{"compound": "RhAuSn4", "space_group": "P4/mmm, tetragonal", "method": "DFT (r2SCAN)", "width of hyperbolic range [eV]": 0.00, "mean interband ε2 from 800 to 2500 nm": 34}
{"compound": "TiNiCuZn", "space_group": "F-43m", "method": "DFT (r2SCAN)", "interband ε2 (0.5 eV)": 51, "interband ε2 (0.75 eV)": 60, "interband ε2 (1 eV)": 31, "interband ε2 (1.25 eV)": 18, "interband ε2 (1.5 eV)": 13, "interband ε2 (2 eV)": 23}